First-principles data

| Formula | Symmetry | System | Functional | Remark | Result | expt. |
|---|---|---|---|---|---|---|
| TlAgTe$_2$ | #119 | - | DFT-r2SCAN | - | calculated band gap 0.0 eV | TlAgTe2 (phase not stated): band gap = 0.6 eV |
| La$_3$Ge$_2$Br$_2$Cl | #12 | without spin polarization | r2SCAN+rVV10 | - | density 5.38 g/cm³; cohesive energy 4.87 eV/atom; states at Fermi level 0.306 per eV per atom | - |
| KInTe$_2$ | #140 | gap: own, wavelength: 589, thickness: 500 | r2SCAN+rVV10 with independent particles and r2SCAN+rVV10's gap, where absorption reaches 1 per μm | by direct transitions alone, 0.75 eV above the indirect gap | photon energy at which absorption reaches 1 per μm 2.06 eV | - |
| CaAl$_2$Sb$_2$O$_7$ | #155 | - | DFT-r2SCAN | - | calculated band gap 3.7 eV | - |
| KMg2Hg2 | I4/mmm | - | DFT-PBE | - | calculated band gap 0.0 eV | - |
| TlBiO$_2$ | #99 | - | DFT-HSE06 | - | energy of formation -0.9 eV per atom | - |
| NaCaNbS$_4$ | #62 | - | r2SCAN+rVV10 | - | density 2.60 g/cm³; energy above competing phases 55 meV/atom; cohesive energy 4.73 eV/atom | - |
| In$_2$PSBr | #156 | - | r2SCAN+rVV10 | - | density-of-states mass of the electrons 0.17 mₑ; electron mass in the lightest direction 0.16 mₑ; electron mass in the heaviest direction 0.21 mₑ; electrons' distance to the next band at their edge 1.76 eV; density-of-states mass of the holes 2.15 mₑ; hole mass in the lightest direction 0.71 mₑ | - |